DFT results

Crystal & Case & Method & Wiberg bond index of the In–O bond to the leaving group & IAO partial charge of the central In [e] & q_IAO(leaving O) [e] \\
\hline
INT1 for aqueous H2O2-mediated In–O cleavage in InF2(H2O)–OIn(OH)2(H2O) (In2O3 cluster model), with the O–O bond of H2O2 unbroken & 3 further explicit waters, etchant at 1 mol/L, a path on which the metal first binds the new group; at this point: with the bond whole and a new group other than water on the metal & ωB97M-V/SMD//B3LYP-D4 & 0.37 & 1.61 & -0.90 \\
first intermediate in the aqueous cleavage of the In-O bond of In(OH)2(H2O)-OSi(OH)3 (a cluster model of a silicate of In) by H3PO4 & 3 further explicit waters, etchant at 1 mol/L, a path on which the metal first binds the new group; at this point: with the bond whole and a new group other than water on the metal & ωB97M-V/SMD//B3LYP-D4 & 0.44 & 1.60 & -1.05 \\